Computed values

Compound, Space group, Method, Remark, Density [g/cm³]
Mn2CoS4, C2/m, r²SCAN, -, 4.28
Co5Ni2Ga, Amm2, r²SCAN, -, 9.11
La2TaRh3Ge4, P-4m2, r²SCAN, -, 9.13
MnCuO2F2, Cmmm, r2SCAN+U+rVV10, -, 4.69
In2Mg4Ba, P42/mnm, r²SCAN, elastically unstable, 3.99
Ga7PdCa2, P-4m2, r²SCAN, -, 5.80
Y4N2Te2Se, C2/m, r²SCAN, elastically unstable, 5.45
Rh4Mg2Si3, Cmce, r²SCAN, -, 6.87
MgAg2Ga3, Cmmm, r²SCAN, elastically unstable, 7.02
TaCrYO6, P-31c, r2SCAN+U, -, 6.35
Ta2SrN4, Cmcm, r²SCAN, -, 9.57
V2Cr2OF6, Fd-3m, r2SCAN+U, -, 4.28